Simulation summary

Q: What does optB88-vdW//rev-vdW-DF2 give for the elementary step CH2OH* + * → CHOH* + H* on Cu(111) (remark: the same calculation in rev-vdW-DF2 missed its lab check)?
A: The activation barrier from the adsorbed reactant is 0.91 eV.

Q: What does rev-vdW-DF2 give for the elementary step PH3* + * → PH2* + H* on Rh(111) (remark: this method missed its lab check; the saddle is mainly another motion than the bond's breaking)?
A: The activation barrier from the adsorbed reactant is 0.10 eV and the energy of the transition state relative to the gas-phase reactant is -1.61 eV.

Q: What does RPBE//rev-vdW-DF2 give for the elementary step CH3* + * → CH2* + H* on Mo(321)?
A: The activation barrier from the adsorbed reactant is 0.94 eV.

Q: What does r²SCAN+rVV10//rev-vdW-DF2 give for the reaction CHCCHC(C)CHC* → CCHC(C)CHC* + CH* on Ru(10-11) (remark: the same calculation in rev-vdW-DF2 missed its lab check)?
A: The activation barrier from the adsorbed reactant is 0.63 eV.

Task: estimate the r²SCAN+rVV10//rev-vdW-DF2 result for dissociation of adsorbed CH3CH into adsorbed CH3C and an adsorbed H atom on Si-terminated IrSi(011) (axes b < a < c) (remark: the same calculation in rev-vdW-DF2 missed its lab check).
Answer: activation barrier from the adsorbed reactant 1.19 eV

Task: estimate the rev-vdW-DF2 result for the decomposition of MoOI4* into MoI4* and O* over the Mo/Si-terminated (110) facet of MoSi2 in its tetragonal phase (remark: this method missed its lab check).
Answer: activation barrier from the adsorbed reactant 0.80 eV and energy of the transition state relative to the gas-phase reactant -5.72 eV

Task: estimate the RPBE//rev-vdW-DF2 result for the reaction CH3CC* → CH2CC* + H* on Si-terminated NbSi2(10-12).
Answer: activation barrier from the adsorbed reactant 1.36 eV

Task: estimate the r²SCAN+rVV10//rev-vdW-DF2 result for the reaction HCN* → CH* + N* on Si-terminated ZrSi2(021) (axes c < a < b) (remark: the same calculation in rev-vdW-DF2 missed its lab check).
Answer: activation barrier from the adsorbed reactant 1.39 eV and energy of the transition state relative to the gas-phase reactant -0.54 eV